CaMnF6 (C2/m), (010) surface plane, 14.3 Å thick layer
functional: r²SCAN
net magnetic moment: 0.38 μB per atom

ordered Hf0.5Zr0.5SSe (Pm), free-standing 2D crystal, 1-layer
functional: HISS
remark: doubtful
mean electron effective mass: 0.44 electron masses

HfSe2 (R-3m), free-standing 2D crystal, 4L
functional: HSE06+D3
calculated band gap: 1.12 eV
measured: bulk HfSe2 (P-3m1): band gap 1.1 eV

wurtzite BeO (P63mc)
functional: CAM-B3LYP
calculated widest gap near the Fermi level: 13.23 eV
calculated gap between filled and empty levels: 13.23 eV
measured: band gap 10.6 eV

InAlO3 (Pnma), (100) surface, 5.2 Å film
functional: PBEsol
electron affinity: 4.88 eV

shandite (Ni3Pb2S2), point defect Zn_Ni, 1 of 12 replaced
functional: HSE06
calculated gap between filled and empty levels: 0.000 eV

ullmannite-type PdSbSe, neutral point defect V_Sb, 24-atom supercell, referenced to the pure elements
functional: PBEsol
formation energy: 1.99 eV

Na6H2ClF3 (Cm)
functional: HSEsol
volume: 14.2 Å³ per atom

Cd4Hg2S5Se (P3m1)
functional: B3LYP
calculated widest gap near the Fermi level: 1.145 eV
calculated gap between filled and empty levels: 1.145 eV

Sr2Cu3Al6 (P-62m), (10-10) surface, 13.4 Å film
functional: v2-sregTM
density of states within about 0.2 eV of the Fermi level: 0.366 states/eV per atom

hexagonal YSi2, point defect In_Y, 1 of 8 replaced
functional: PET-OMAD-S (machine-learned potential)
substitution energy: 3.36 eV

Hf6IrPt (Pm-3)
functional: r2SCAN-L
calculated band gap: 0.00 eV